First-principles data

With r2SCAN, we obtain for Hf₆Co₅Cu (Immm) a mean atomic volume of 16.1 A^3/atom. Calculations on Mg₂Ni₂RhZn₅ (P4/mbm) with r2SCAN yield a main component V_zz of the EFG tensor at Mg of -2.31 ×10²¹ V/m², a η_Q(Mg) of 0.86, a modulus of the magnesium nuclear quadrupole coupling e²Qq/h of 11.1 MHz, a maximum magnesium nuclear quadrupole resonance (NQR) frequency of 3.00 MHz, a main component V_zz of the EFG tensor at Ni of -1.30 ×10²¹ V/m² and a η_Q(Ni) of 0.37. With r2SCAN+U, we obtain for Ca3V5O12 (C2/c) an effective mass of holes at 16° to the bc-plane normal of 6.6 m₀, a b-axis hole mass m_h,b of 9.8 m₀ and a hole eff. mass (16° from c) of 14 m₀. With HSE06, we obtain for Cr₂F₇ (Imma) a calculated E_g^dir of 3.03 eV. With r2SCAN+rVV10, we obtain for Si2Te (Cmcm) an elastic constant C11 of 123 GPa, an elastic constant C12 of 11.7 GPa, an elastic constant C13 of 9.0 GPa, an elastic constant C22 of 39.8 GPa, an elastic constant C23 of 23.8 GPa and an elastic constant C33 of 134 GPa. Calculations on CuTe (P-3m1) with r2SCAN+rVV10 yield an ε′(633 nm) of -5.6 and an imaginary permittivity ε″ at 633 nm of 4.5. With r2SCAN, we obtain for Cu3AuGe (Cmcm) an ε′(633 nm) of -13 and an imaginary permittivity ε″ at 633 nm of 14. With HSE06, we obtain for NaBaP₃O₉ (P2₁2₁2₁) a calculated E_g^dir of 7.46 eV and a calculated band gap including spin-orbit coupling of 7.46 eV.